Simulation summary

| Crystal | Symmetry | Case | Functional | Remark | Result |
|---|---|---|---|---|---|
| clean W(110) | - | surface W atom (bonded to 10 W, and to F of the adsorbate; level with the adsorbate-free surface's top heavy atom; one of 4 alike) beside reacted XeF2 (split into Xe (on W) and 2 × F (on W)), coverage 0.88 × 10¹⁴ cm⁻² | r²SCAN on r²SCAN+rVV10 geometries | other products may be lower | Bader effective charge of tungsten in the ground state 0.23 e; W Bader charge (core-hole state, incl. hole charge) -0.30 e |
| one W adatom on free-standing monolayer h-BN with a Stone-Wales defect | - | adsorbed from above | r²SCAN+rVV10 | the atom heals the defect | Bader charge on the W atom 0.85 e; Hirshfeld atomic spin moment, W 1.66 μ_B; total magnetization 2 μ_B; minimum W–N separation 2.00 Å; minimum W–B separation 2.06 Å |
| NiSi | Pnma | vacancy-assisted tungsten migration, substitutional on the Ni site, paired with a Ni vacancy, b < a < c setting | DFT-r2SCAN | - | Bader charge on W at the saddle point 0.23 e; local magnetic moment on W in the transition state 0.0 μ_B; transition-state relaxation volume 2.8 Å^3; shortest W–Si separation in the transition-state geometry 2.35 Å; shortest W–Ni separation in the transition-state geometry 2.79 Å |
| amorphous WSi₂ with one added W atom | - | starting positions at the largest voids, after relaxation, mean over sites | DFT-r2SCAN | a learned potential made the glass | Q_B(W) at the TS of the lowest-E_a hop 0.20 e; Bader volume of W at the saddle point of the lowest-barrier hop 16.1 Å^3; on-site magnetic moment of tungsten at the saddle point of the lowest-activation-energy hop 0.0 μ_B; closest-atom distance from W at the transition state of the lowest-barrier diffusion hop 2.39 Å |
| 2H-WSe₂ | - | hydrogen interstitial, 2H phase, at the experimental lattice parameters, q = +1 | DFT-r2SCAN | - | q_Bader(W) averaged over 3 atoms 1.9 Å from the defect center 1.16 e; q_Bader(Se) averaged over 6 atoms 2.6 Å from the defect center -0.49 e; q_Bader(W) averaged over 3 atoms 3.8 Å from the defect center 1.10 e; q_Bader(Se) averaged over 3 atoms 4.1 Å from the defect center -0.52 e |
| IrAl | Pm-3m | W substituting for Al at the (110) antiphase boundary, 1/2[1-11] translation, with the structure then moved off ideal parallel to the fault plane | DFT-r2SCAN | - | Bader charge on W at the site closest to the fault plane 1.17 e; nearest-neighbour distance of W at the site closest to the fault plane 2.528 Å; net atomic charge of W from Bader analysis, far from the fault 1.25 e; nearest-neighbor distance of W far from the fault 2.607 Å; defect relaxation volume away from the fault, in the bulk-like region 7.5 Å^3 |
| one W atom on free-standing monolayer 1H-MoS2 with a vacancy of one Mo and three of its S neighbours (cut from the upper face) | - | where it lands from below | r²SCAN+rVV10 | - | Bader charge on the W atom 0.89 e; Hirshfeld atomic spin moment, W 0.00 μ_B; total magnetization 0 μ_B; minimum W–S separation 2.32 Å; minimum W–Mo separation 2.97 Å |
| 2H-WS2 | P63/mmc | vacancy of S, 2H polytype, at the measured lattice, charge 0, atom: W with 5 S at 2.37 to 2.40 Å, 2.4 Å from the defect | DFT-r2SCAN | the vacancy's electrons may be shared out unevenly | ground-state partial charge on tungsten from Bader analysis 1.15 e; change in W Bader charge relative to the perfect crystal -0.21 e |
| one W atom on a free-standing graphene membrane with a N-substituted one-ring nanopore (6 C atoms missing, 6 rim atoms replaced by N) | - | at the site where it adsorbs | r²SCAN+rVV10 | - | Bader charge on the W atom 1.39 e; minimum W–N separation 2.08 Å |
| ZrN | Fm-3m | tungsten interstitial migration | DFT-r2SCAN | - | Bader charge on W at the saddle point 0.81 e; local magnetic moment on W in the transition state 0.0 μ_B; transition-state relaxation volume 26.8 Å^3; shortest W–N separation in the transition-state geometry 1.86 Å; shortest W–Zr separation in the transition-state geometry 2.38 Å |
| bare Ru(0001) | - | W atom (in F3W; bonded to 3 F, and to 2 Ru of the surface) of the adsorbed product of the step WF4* → WF3* + F* (earlier: WF6 dissociates at its bond to F, then the fragment gives F to the face), coverage 0.99 per nm² | r²SCAN on r²SCAN+rVV10 geometries | the product may have lower forms | Bader effective charge of tungsten in the ground state 1.84 e; W Bader charge (core-hole state, incl. hole charge) 1.42 e; increase in the adsorbate's Bader electron population with the core hole (an overestimate of the charge transfer) 1.31 |
| clean TiN(100) slab | - | W atom (bonded to 6 F, and to N of the surface) of intact adsorbed WF6, coverage 0.86 × 10¹⁴ cm⁻² | r²SCAN on r²SCAN+rVV10 geometries | - | Bader effective charge of tungsten in the ground state 2.68 e; W Bader charge (core-hole state, incl. hole charge) 2.31 e; increase in the adsorbate's Bader electron population with the core hole (an overestimate of the charge transfer) 1.18 |